BiAsSe$_{3}$ [R3m] / r2SCAN + spin-orbit coupling (remark: The undoped crystal's own electrons and holes change the coefficient by 10 μV/K or more up to 10¹⁹ per cm³ at 600 K and up to 10²⁰ at 900 K, and the second set's often at heavier doping and lower temperature too. Those values, of which some even have their sign reversed, hang on the gap, and on giving electrons and holes the same relaxation time. r2SCAN usually makes a gap too narrow. HSE06 gives these bands a gap of 0.46 eV) / intrinsic carrier concentration at room temperature: 1.5e+16 per cm³ / intrinsic carrier concentration at 600 K: 1.3e+18 per cm³ / intrinsic carrier concentration at 900 K: 8.6e+18 per cm³
BiScO$_{4}$ [Cmmm] / r2SCAN + spin-orbit coupling (remark: The undoped crystal's own electrons and holes change the coefficient by 10 μV/K or more up to 10¹⁹ per cm³ at 900 K, and the second set's often at heavier doping and lower temperature too. Those values, of which some even have their sign reversed, hang on the gap, and on giving electrons and holes the same relaxation time. r2SCAN usually makes a gap too narrow. HSE06 gives these bands a gap of 1.80 eV) / intrinsic carrier concentration at 600 K: 2.2e+16 per cm³ / intrinsic carrier concentration at 900 K: 5.6e+17 per cm³
lanthanum tantalum oxynitride [Fmmm] / HSE06 + spin-orbit coupling / intrinsic carrier concentration at 900 K: 1.1e+16 per cm³
Sc2Te3 [Fddd] / r2SCAN + spin-orbit coupling (remark: The undoped crystal's own electrons and holes change the coefficient by 10 μV/K or more up to 10¹⁹ per cm³ at 300 K, up to 10²⁰ at 600 K and up to 10²⁰ at 900 K, and the second set's often at heavier doping and lower temperature too. Those values, of which some even have their sign reversed, hang on the overlap, and on giving electrons and holes the same relaxation time. r2SCAN can close a real gap. HSE06 gives these bands a gap of 0.26 eV) / intrinsic carrier concentration at room temperature: 1.4e+19 per cm³ / intrinsic carrier concentration at 600 K: 3.6e+19 per cm³ / intrinsic carrier concentration at 900 K: 6.6e+19 per cm³
PtAu2F6 [P21/c] / r2SCAN + spin-orbit coupling (remark: The undoped crystal's own electrons and holes change the coefficient by 10 μV/K or more up to 10¹⁹ per cm³ at 600 K and up to 10²⁰ at 900 K, and the second set's often at heavier doping and lower temperature too. Those values hang on the gap, and on giving electrons and holes the same relaxation time. r2SCAN usually makes a gap too narrow. HSE06 gives these bands a gap of 1.52 eV) / intrinsic carrier concentration at room temperature: 8.8e+14 per cm³ / intrinsic carrier concentration at 600 K: 1.3e+18 per cm³ / intrinsic carrier concentration at 900 K: 1.8e+19 per cm³
Ag$_{2}$GeP$_{2}$ [I$\bar{4}$2d] / r2SCAN + spin-orbit coupling (remark: The undoped crystal's own electrons and holes change the coefficient by 10 μV/K or more up to 10¹⁹ per cm³ at 300 K, up to 10¹⁹ at 600 K and up to 10²⁰ at 900 K, and the second set's often at heavier doping and lower temperature too. Those values, of which some even have their sign reversed, hang on the overlap, and on giving electrons and holes the same relaxation time. r2SCAN can close a real gap. HSE06 gives these bands a gap of 0.19 eV) / intrinsic carrier concentration at room temperature: 5.6e+18 per cm³ / intrinsic carrier concentration at 600 K: 1.2e+19 per cm³ / intrinsic carrier concentration at 900 K: 2e+19 per cm³
lead(IV) oxide [C2/m] / r2SCAN + spin-orbit coupling (remark: The undoped crystal's own electrons and holes change the coefficient by 10 μV/K or more up to 10¹⁹ per cm³ at 300 K, up to 10²⁰ at 600 K and up to 10²¹ at 900 K, and the second set's often at heavier doping and lower temperature too. Those values, of which some even have their sign reversed, hang on the gap, and on giving electrons and holes the same relaxation time. r2SCAN usually makes a gap too narrow. HSE06 gives these bands a gap of 0.77 eV) / intrinsic carrier concentration at room temperature: 2.7e+18 per cm³ / intrinsic carrier concentration at 600 K: 1.9e+19 per cm³ / intrinsic carrier concentration at 900 K: 4.9e+19 per cm³
KSnSb [P6$_{3}$mc] / r2SCAN + spin-orbit coupling (remark: The undoped crystal's own electrons and holes change the coefficient by 10 μV/K or more up to 10¹⁸ per cm³ at 600 K and up to 10¹⁹ at 900 K, and the second set's often at heavier doping and lower temperature too. Those values, of which some even have their sign reversed, hang on the gap, and on giving electrons and holes the same relaxation time. r2SCAN usually makes a gap too narrow. HSE06 gives these bands a gap of 0.64 eV) / intrinsic carrier concentration at room temperature: 7.9e+14 per cm³ / intrinsic carrier concentration at 600 K: 3e+17 per cm³ / intrinsic carrier concentration at 900 K: 3.1e+18 per cm³
BaCaGe [Pnma] / HSE06 + spin-orbit coupling / intrinsic carrier concentration at 600 K: 1.1e+17 per cm³ / intrinsic carrier concentration at 900 K: 2e+18 per cm³
Sr$_{2}$SnSbP [P2$_{1}$/m] / r2SCAN + spin-orbit coupling (remark: The undoped crystal's own electrons and holes change the coefficient by 10 μV/K or more up to 10¹⁸ per cm³ at 600 K and up to 10¹⁹ at 900 K, and the second set's often at heavier doping and lower temperature too. Those values, of which some even have their sign reversed, hang on the gap, and on giving electrons and holes the same relaxation time. r2SCAN usually makes a gap too narrow. HSE06 gives these bands a gap of 0.83 eV) / intrinsic carrier concentration at 600 K: 1.2e+17 per cm³ / intrinsic carrier concentration at 900 K: 1.7e+18 per cm³
Au$_{3}$P$_{11}$ [Cm] / HSE06 + spin-orbit coupling / intrinsic carrier concentration at 600 K: 1.4e+15 per cm³ / intrinsic carrier concentration at 900 K: 9.3e+16 per cm³
ordered Cu$_{3}$Ta$_{0.5}$Nb$_{0.5}$S$_{4}$ [P$\bar{4}$m2] / r2SCAN + spin-orbit coupling / intrinsic carrier concentration at 900 K: 3.2e+15 per cm³
chalcopyrite ZnSiSb$_{2}$ / HSE06 + spin-orbit coupling / intrinsic carrier concentration at 600 K: 1.8e+15 per cm³ / intrinsic carrier concentration at 900 K: 1.1e+17 per cm³
ordered AgIn$_{0.5}$Ga$_{0.5}$Se$_{2}$ [I$\bar{4}$] / HSE06 + spin-orbit coupling / intrinsic carrier concentration at 600 K: 1.9e+14 per cm³ / intrinsic carrier concentration at 900 K: 1.8e+16 per cm³
NbIrSi [Pnma] / HSE06 + spin-orbit coupling / intrinsic carrier concentration at room temperature: 5.5e+20 per cm³ / intrinsic carrier concentration at 600 K: 6.3e+20 per cm³ / intrinsic carrier concentration at 900 K: 7.7e+20 per cm³
ZnIn$_{3}$AsTe$_{4}$ [P1] / r2SCAN + spin-orbit coupling (remark: The undoped crystal's own electrons and holes change the coefficient by 10 μV/K or more up to 10¹⁸ per cm³ at 900 K, and the second set's often at heavier doping and lower temperature too. Those values hang on the gap, and on giving electrons and holes the same relaxation time. r2SCAN usually makes a gap too narrow. HSE06 gives these bands a gap of 1.20 eV) / intrinsic carrier concentration at 600 K: 1.4e+15 per cm³ / intrinsic carrier concentration at 900 K: 6.4e+16 per cm³